Computed values

diamond cubic Si [Fd-3m], interstitial Cu, in its lowest form at each charge; r2SCAN; elastic dipole P at charge +1, Fermi level at the valence band maximum, with P$_{ij}$ = P δ$_{ij}$ (positive for expansion of the host): 3.3 eV
Nb [Im-3m], Pt on Nb's site; PBEsol (remark: this method missed its lab check); one third of the trace of the isotropic elastic dipole tensor, Tr(P)/3 (positive if the defect expands the lattice): -4.7 eV
zinc-blende GaP, Ti$_{Ga}$ defect, lowest-energy configuration for each charge state; HSE06 (remark: not checked against measurements); elastic dipole P at charge +1, Fermi level at the valence band maximum, with P$_{ij}$ = P δ$_{ij}$ (positive for expansion of the host): 3.0 eV
fcc Cu, Al$_{Cu}$ defect; PBEsol (remark: this method missed its lab check); one third of the trace of the isotropic elastic dipole tensor, Tr(P)/3 (positive if the defect expands the lattice): 2.8 eV
B2 RuAl, Rh$_{Al}$ defect; PBEsol (remark: not checked against measurements); one third of the trace of the isotropic elastic dipole tensor, Tr(P)/3 (positive if the defect expands the lattice): 2.3 eV
fcc Ag, V$_{Ag}$ defect; r2SCAN (remark: the same calculation in PBEsol missed its lab check); one third of the trace of the isotropic elastic dipole tensor, Tr(P)/3 (positive if the defect expands the lattice): -3.6 eV
C [Fd$\bar{3}$m], Re$_{C}$ defect, lowest-energy configuration for each charge state; DD-r2SCAN; elastic dipole P at charge +1, Fermi level at the valence band maximum, with P$_{ij}$ = P δ$_{ij}$ (positive for expansion of the host): 42.6 eV
NiSi2 [Fm-3m], Ga on Si's site; r2SCAN (remark: not checked against measurements); one third of the trace of the isotropic elastic dipole tensor, Tr(P)/3 (positive if the defect expands the lattice): 1.0 eV
3C-SiC [F-43m], B on Si's site, in its lowest form at each charge; DD-r2SCAN (remark: not checked against measurements); elastic dipole P at charge -1, Fermi level at the valence band maximum, with P$_{ij}$ = P δ$_{ij}$ (positive for expansion of the host): -8.7 eV
diamond-cubic Ge, Ta$_{Ge}$ defect, lowest-energy configuration for each charge state; HSE06; elastic dipole P at charge -1, Fermi level at the valence band maximum, with P$_{ij}$ = P δ$_{ij}$ (positive for expansion of the host): 4.6 eV
rock-salt TiN, H$_{i}$ defect, lowest-energy structure on the migration pathway; RPBE (remark: a rival form or path lies close; not checked against measurements); one third of the trace of the isotropic elastic dipole tensor, Tr(P)/3 (positive if the defect expands the lattice): 4.9 eV
rock-salt ZrN, Sb$_{Zr}$ defect; RPBE (remark: not checked against measurements); one third of the trace of the isotropic elastic dipole tensor, Tr(P)/3 (positive if the defect expands the lattice): 8.9 eV
zinc-blende SiGe, Hg$_{Si}$ defect, chemically ordered alloy, most stable configuration at every charge state; HSE06 (remark: not checked against measurements); elastic dipole P at charge -2, Fermi level at the valence band maximum, with P$_{ij}$ = P δ$_{ij}$ (positive for expansion of the host): 6.2 eV
Pt [Fm-3m], Au on Pt's site; PBEsol (remark: this method missed its lab check); one third of the trace of the isotropic elastic dipole tensor, Tr(P)/3 (positive if the defect expands the lattice): 3.2 eV
Ni [Fm$\bar{3}$m], O$_{i}$ defect, lowest-energy structure on the migration pathway; PBEsol (remark: a rival form or path lies close; the same calculation in RPBE missed its lab check); one third of the trace of the isotropic elastic dipole tensor, Tr(P)/3 (positive if the defect expands the lattice): 16.5 eV
L12 Al$_3$Sc, In$_{Sc}$ defect; PBEsol (remark: not checked against measurements); one third of the trace of the isotropic elastic dipole tensor, Tr(P)/3 (positive if the defect expands the lattice): 5.5 eV